## Zr6AlAs2, (10-10) film, about 13 Å thick (on the ordered crystal's own axes)
optB88-vdW results
density of states N(E) averaged over approximately EF ± 0.2 eV: 1.001 states/eV per atom

## AlCrMnO4 (Imma, orthorhombic), neutral point defect Cr_Al, 28 atoms per supercell
HSE06 results
calculated width of the largest electronic gap close to EF: 3.769 eV
calculated energy separation between the highest filled and lowest empty states: 3.769 eV
total magnetization of the cell: 5 μ_B
largest local magnetic moment (spin contribution): 4.211 μ_B